Crystal; System; Functional; Remark; Result
an O vacancy in amorphous In-Ti oxide (In:Ti = 5:1); mean over 4 sites with 3 In + 1 Ti around the O site; HSE06; "a learned potential made the glass; probably too shallow; leaves out levels buried in the valence band; some of its traps are shallow in r2SCAN, and may ionise in a larger cell"; filled Kohn-Sham defect level relative to the conduction band minimum, charge 0 -1.04 eV
the reaction NH* + O* → OH* + N* on Si/Ti-terminated C54-TiSi2(131) (axes a < b < c); -; rev-vdW-DF2; not checked against measurements; Δ_rE for separately adsorbed species 0.87 eV
monolayer α-In2Se3-type AlInSe3 whose planes run Se, Al, Se, In, Se from the bottom; the polar form is the one with its fourfold metal below, lowest form kept from a search in a 1×1 cell, on the polar form's lattice, space group P3m1; r2SCAN+rVV10; "not checked against measurements; only roughly relaxed, and may have returned to the polar or another known form"; "relative energy (polar phase set to zero) -3.00 meV per 5-atom cell; magnitude of the dipole potential step across it 1.54 V; thickness t between the top and bottom planes of atoms 6.44 Å"
reaction of adsorbed Ru(acac)2 with adsorbed O to Ru(acac)* + CH3C(O)2CHC(CH3)O* on Ru(10-11); acac: acetylacetonate; optB88-vdW//rev-vdW-DF2; "this method puts whole depositions too far uphill; close to its periodic image, so may depend on the cell's size"; Δ_rE for separately adsorbed species 0.26 eV
SiO2/GaN(1-100) stack; "Ga atom (bonded to 3 N at 1.91 to 1.95 Å; 1.9 Å from the defect's centre; 3.5 Å into the GaN from the interface) at an N vacancy (charge +1; 4.4 Å into the GaN from the interface) in a stack"; r2SCAN ΔSCF on HSE06 geometries; "atoms' shifts narrowly missed their lab check; one small model of the interface"; Ga 2p binding energy shift referenced to the average in the interior of defect-free GaN 0.58 eV
c-CeO2(111) (fluorite, Fm-3m, free-standing slab, 5 cation layers); clean slab with optimized in-plane lattice vectors, areas as cleaved; r2SCAN+rVV10; not checked against measurements; "smaller in-plane principal strain ε_2 (ε_2 ≤ ε_1) with respect to the bulk lattice, tensile positive -1.62 %; larger in-plane principal strain ε_1 (ε_1 ≥ ε_2) with respect to the bulk lattice, tensile positive -1.61 %; stabilization from relaxing the in-plane cell 19.3 meV per cation"
S-deficient monolayer MoS2 lacking one in 16 of the top-layer S atoms; etch step CF3I(g) → I and CF3, at the surface (CF3I breaking its C-I bond), computational cell spanning 1.40 nm² in the surface plane; r2SCAN+rVV10; charges from the smooth valence density; net charge of the gas-derived atoms from Bader analysis of the adsorbed product state -0.32 e
single phosphorus atom on the (0001) face of hafnium; -; PBEsol; -; "shortest distance to an Hf atom at the most stable adsorption site 2.52 Å; adatom height at the lowest-energy site, relative to the outermost atom of the clean surface 1.71 Å; abs(m_s) of the adatom from Hirshfeld partitioning, lowest-energy adsorption site 0.00 Bohr magnetons; hcp versus fcc hollow energy difference, hcp minus fcc 0.043 eV"